DFT results

According to r2SCAN with HSE06 band edges, OsO$_2$ deposited on SiGe(110) (remark: this method failed its lab check) has an electron barrier of 0.68 eV and a hole barrier of 0.36 eV. According to r2SCAN+rVV10 with HSE06 band edges, the cubic FeRh(110)/cubic GaSb(110) interface (remark: this method failed a lab check: a barrier's change between two metals on one substrate) has an electron barrier of 0.36 eV and a hole barrier of 0.25 eV. According to r2SCAN with HSE06 band edges, V$_3$Sn deposited on BeTe(001) (remark: this method failed its lab check) has an electron barrier of 1.80 eV and a hole barrier of 0.61 eV. According to r²SCAN, Se in place of Si at the interface of C54-TiSi2(111) on Si(001) (1.12×10¹⁴ per cm²) (remark: an idealized interface; this method failed its lab check) has an electron barrier of 0.36 eV and a hole barrier of 0.42 eV.